DFT results

O3c vacancy with one Sn neighbor in HfO2 under Δμ(O) = −2 eV by VASP (PBEsol, Makov-Payne) → energy depth of the first captured electron 1.80 eV, optical trap depth E_opt for the first electron 3.15 eV, U (correlation energy) -0.512 eV